CuBr-IV (space group P4/nmm), +2.25% biaxial strain in the (001) plane, other dimensions held; PBE+D3(BJ) (remark: doubtful: a control may not isolate what it is meant to, or may not be quite as described); lowest optical phonon frequency at Γ (imaginary shown as negative) 44.35 cm^-1; mean high-frequency relative permittivity 5.316; static refractive index n(0) averaged over directions 2.306 [lab value: unstrained CuBr (cubic, F-43m): refractive index = 2.116 (at 589 nm); unstrained CuBr (zincblende, F-43m): electronic permittivity = 4.08]
tetragonal Li3PS4 (space group I-42m), -1% strain applied along the [110] axis; DFT-PBEsol (remark: doubtful); harmonic mean of the directional hole effective masses 1.323 m₀
Si2P2O (space group Cmc21), -2% biaxial strain in the (001) plane; DFT-PBE; a-axis lattice constant 9.902 Å; lattice parameter b 6.240 Å; lattice constant c 5.932 Å; density 2.430 g/cm3; average nearest-neighbor distance 1.895 Å; shortest O–neighbor distance in the first coordination shell 1.681 Å
Ag3NbS4 (space group P-43m); PBE0; theoretical lowest direct band-gap energy E_dir 3.631 eV
PbCaFe2O6 (space group P4/mmm); DFT-PBEsol (remark: doubtful: it includes the strain energy of another functional's geometry); enthalpy of formation -1.58 eV per atom
Zr3GeO8 (space group P-4m2); DFT-PBEsol; harmonic mean of the directional hole effective masses 1.286 m₀
hexagonal Bi2InGaO6 (space group P-6m2), at 6 GPa; DFT-PBE; theoretical lowest direct band-gap energy E_dir 2.021 eV
wurtzite AlP, shear strain of +2.25% between the [11-20] and [0001] directions; DFT-PBEsol; theoretical band gap 1.79 eV [lab value: unstrained AlP (phase not stated): band gap = 2.45 eV (approximate)]